Calculated properties

| Formula | Space group | Case | experiment | Theory | Remark | Result |
|---|---|---|---|---|---|---|
| Al2 Cd1 O6 Si1 | P$\bar{6}$m2, hexagonal | - | - | SevenNet-l3i5 (machine-learned potential) | doubtful: it relaxed to a cell whose proportions differ from the given one's by over 8% | lowest optical phonon at the zone centre (negative if imaginary) -295.1 cm⁻¹ |
| purple plague (AuAl$_{2}$) | - | - | Debye temperature 297 K (CaF2 type, calorimetric, from 1.4-4.2 K heat capacity, low-temperature calorimetry) | DFT-LDA | - | elastic constant C44 55.02 GPa; Poisson's ratio (Hill average) 0.339; longitudinal speed of sound in a polycrystal 4.841 km/s; transverse speed of sound in a polycrystal 2.392 km/s; elastic Debye temperature 306.6 K |
| arsenic triiodide (AsI$_{3}$) | R$\bar{3}$, rhombohedral | -1% uniaxial strain parallel to [1$\bar{1}$00] | - | LAK | - | calculated smallest direct gap 2.514 eV |
| Ni2GeSi | P21/m | -2% uniaxial strain along [010] | - | DFT (PBE) | - | lattice constant a 5.331 Å; lattice constant b 3.337 Å; lattice constant c 5.825 Å; density 6.990 g/cm³; mean distance to the nearest neighbour 2.317 Å; shortest distance from Si to its first shell of neighbours 2.290 Å |
| aluminum phosphide (AlP) | P6$_{3}$mc, hexagonal | P = 10 GPa | - | MACE-MPA-0 (machine-learned potential) | - | volume 19.0 Å³ per atom |
| C15b HfNi$_{5}$ | - | +3% uniaxial strain parallel to [110] | - | SCAN | doubtful | net magnetic moment 0.27 μB per atom |
| F4 Sn1 Sr1 | R$\bar{3}$m, rhombohedral | - | - | DFT (PBEsol) | - | mean electron effective mass 0.61 electron masses |
| ordered Mg$_{0.2}$Cd$_{0.8}$Se$_{0.6}$Te$_{0.4}$ | R3m, rhombohedral | - | - | PET-OMat-S (machine-learned potential) | - | formation energy -0.65 eV per atom |
| cubic lanthanum aluminate | Pm$\bar{3}$m, cubic | sheared by +1.12% between the [001] and [110] axes | - | PET-MAD-S 1.6 (machine-learned potential) | - | lowest optical phonon at the zone centre (negative if imaginary) 148.3 cm⁻¹ |
| ordered InTe$_{0.125}$S$_{0.125}$Se$_{0.75}$ | Cm, monoclinic | - | - | DFT (r2SCAN) | - | calculated band gap 0.83 eV |
| Ga2PAs | Cm | - | GaP0.5As0.5 (alloy, F-43m): smallest direct gap 2.04 eV (polycrystal, 1e+17 carriers per cm³, 300 K, electroreflectance) | GW (G₀W₀@PBEsol) | - | calculated smallest direct gap 1.594 eV |
| B1 P2 Sb1 | P3m1, trigonal | - | - | DFT (r2SCAN) | - | density 4.442 g/cm³; mean distance to the nearest neighbour 2.102 Å; lattice constant a 3.162 Å; lattice constant c 8.400 Å; mean distance from the Sb site to its 4 nearest neighbours 3.019 Å |
| Hf1 O8 Ti2 W1 | Cmmm, orthorhombic | -1% uniaxial strain parallel to [100] | - | DFT (PBEsol) | doubtful | volume 11.0 Å³ per atom |
| Al1 B1 Ga2 N4 | Pmm2, orthorhombic | - | - | DFT-LDA | - | mean electron effective mass 0.31 electron masses |
| Hg1 Mn4 Pb1 | P$\bar{6}$m2, hexagonal | +2.4% isotropic strain within the (10$\bar{1}$0) plane | - | DFT-LDA | - | density of states within about 0.2 eV of the Fermi level 1.004 states/eV per atom; spin polarisation near the Fermi level 17.26 %; largest spin moment on one atom 3.249 μB |
| KIn2CP | P4mm | - | - | MACE-MPA-0 (machine-learned potential) | - | formation energy 0.39 eV per atom |